First-principles data

Dy5Pd2In4 (Pbam); r2SCAN meta-GGA; product of resistivity and electron mean free path along the least favourable axis 44.6 ×10⁻¹⁶ Ω m²